Calculated properties

When Zr₃In₂Al (space group P4/mmm) is calculated with PBEsol, the (ρλ)_ab is 8.961 10⁻¹⁶ Ω m², the (ρλ)_c is 30.41 10⁻¹⁶ Ω m², the Hill-averaged Poisson ratio is 0.286, the isotropic aggregate V_P is 4.948 km s⁻¹, the S-wave velocity of the polycrystalline material is 2.707 km s⁻¹ and the Debye temperature Θ_D from the average sound velocity is 328.7 K.